Simulation summary

Compound & Space group & Functional & Result & experimental value \\
\hline
K$_2$TiS$_3$ & C2/c, monoclinic & DFT-PBE & volumetric mass density 2.26 g/cm³; cohesive energy of the solid 4.09 eV/atom & - \\
Na3LuSnO5 & C2/m & DFT-r2SCAN & volumetric mass density 5.95 g/cm³; energy relative to the most stable decomposition products 41 meV per atom; cohesive energy of the solid 4.84 eV/atom & - \\
matlockite-type SrClF & P4/nmm & DFT-PBE & volumetric mass density 3.85 g/cm³; energy relative to the most stable decomposition products -29 meV per atom; cohesive energy of the solid 4.67 eV/atom & - \\
CsCu$_2$Cl$_3$ & Cmcm, orthorhombic & r2SCAN+rVV10 & volumetric mass density 4.15 g/cm³; cohesive energy of the solid 3.37 eV/atom & - \\
Rb$_2$MgCrF$_6$ & P4/mmm, tetragonal & r2SCAN+U & volumetric mass density 4.22 g/cm³ & - \\
LiCr$_3$O$_8$ & Pnnm, orthorhombic & r2SCAN+U & volumetric mass density 3.46 g/cm³ & - \\
AcCrS3 & Pnma & DFT-r2SCAN & volumetric mass density 5.89 g/cm³; energy relative to the most stable decomposition products -19 meV per atom; cohesive energy of the solid 4.98 eV/atom & - \\
Cr$_5$V$_3$O$_{16}$ & P1, triclinic & r2SCAN+U & volumetric mass density 4.74 g/cm³; density of states at the Fermi level 0.16 per eV per atom & - \\
CuHgO$_2$ & P2$_1$/c, monoclinic & r2SCAN+rVV10 & volumetric mass density 9.66 g/cm³; energy relative to the most stable decomposition products 34 meV per atom; cohesive energy of the solid 3.21 eV/atom & - \\
CrAlSi & P3212 & DFT-r2SCAN & volumetric mass density 4.66 g/cm³; energy relative to the most stable decomposition products 67 meV per atom; cohesive energy of the solid 4.09 eV/atom; density of states at the Fermi level 0.29 per eV per atom & - \\
RbPbCl$_3$ (rubidium lead trichloride) & Pnma, orthorhombic & r2SCAN+rVV10 & volumetric mass density 4.46 g/cm³; energy relative to the most stable decomposition products 41 meV per atom; cohesive energy of the solid 3.35 eV/atom & - \\
KB3H & I4/mmm & DFT-r2SCAN & volumetric mass density 1.84 g/cm³; energy relative to the most stable decomposition products -94 meV per atom; cohesive energy of the solid 4.66 eV/atom & - \\
LiAgAl$_2$S$_4$ & I$\bar{4}$, tetragonal & DFT-PBE & volumetric mass density 2.95 g/cm³; energy relative to the most stable decomposition products -2 meV per atom; cohesive energy of the solid 3.94 eV/atom & - \\
MnFeSi2 & P21 & DFT-r2SCAN & volumetric mass density 6.11 g/cm³; energy relative to the most stable decomposition products 37 meV per atom; cohesive energy of the solid 4.60 eV/atom; density of states at the Fermi level 0.50 per eV per atom & - \\
CrBr$_3$ (chromium tribromide) & Pm$\bar{3}$m, cubic & r2SCAN+U & volumetric mass density 3.74 g/cm³; density of states at the Fermi level 0.593 per eV per atom & CrBr3 (hexagonal, R-3): density 4.68 g/cm³ (298 K) \\
Ta3B2 & P4/mbm & DFT-PBE & volumetric mass density 14.75 g/cm³; energy relative to the most stable decomposition products -22 meV per atom; cohesive energy of the solid 8.06 eV/atom; density of states at the Fermi level 0.26 per eV per atom & density 15 g/cm³ (X-ray) \\
GdNbPt$_6$ & Fm$\bar{3}$m, cubic & DFT-r2SCAN & volumetric mass density 17.91 g/cm³; energy relative to the most stable decomposition products 41 meV per atom; cohesive energy of the solid 6.39 eV/atom; density of states at the Fermi level 0.32 per eV per atom & - \\
Mn$_5$O$_4$ & C222, orthorhombic & DFT-r2SCAN & volumetric mass density 4.88 g/cm³; energy relative to the most stable decomposition products 41 meV per atom; cohesive energy of the solid 4.71 eV/atom & - \\
CsSrF$_3$ (cesium strontium fluoride) & R$\bar{3}$c, rhombohedral & DFT-r2SCAN & volumetric mass density 4.30 g/cm³; energy relative to the most stable decomposition products 15 meV per atom; cohesive energy of the solid 4.69 eV/atom & - \\
Cs$_2$KAcI$_6$ & P2$_1$/c, monoclinic & r2SCAN+rVV10 & volumetric mass density 4.26 g/cm³; energy relative to the most stable decomposition products 44 meV per atom; cohesive energy of the solid 3.28 eV/atom & - \\
CsTiVF$_6$ & Imma, orthorhombic & DFT-r2SCAN & volumetric mass density 3.90 g/cm³ & - \\
KU$_2$O$_6$ & P4/nmm, tetragonal & r2SCAN+U & volumetric mass density 6.69 g/cm³; energy relative to the most stable decomposition products 32 meV per atom & - \\
BaMnO$_2$ & Cmce, orthorhombic & r2SCAN+U & volumetric mass density 5.59 g/cm³ & - \\
TaAs & I41md & r2SCAN+rVV10 & volumetric mass density 12.35 g/cm³; energy relative to the most stable decomposition products -65 meV per atom; cohesive energy of the solid 6.36 eV/atom; density of states at the Fermi level 0.04 per eV per atom & - \\